First-principles data

We ran r2SCAN+rVV10 on the (2 1 1) facet of Zn4HgSe5 (space group I-4) and found that its surface energy is 0.6 J/m².
We ran r2SCAN+rVV10 on Mn3Se2S (space group Cmcm) and found that its density is 5.30 g/cm³, its energy above competing phases is 6 meV/atom and its cohesive energy is 4.13 eV/atom.